At the DFT-r2SCAN level, NaFe2Mo2O8(OH)·H2O (Cm) shows a V/N of 11.4 Å^3/atom.